Formula, Space group, Functional, Density [g/cm³], Energy above competing phases [meV/atom], Cohesive energy [eV/atom], States at Fermi level [per eV per atom]
cubic InGe14As, F-43m, r²SCAN, 5.25, 103, 3.67, 0.11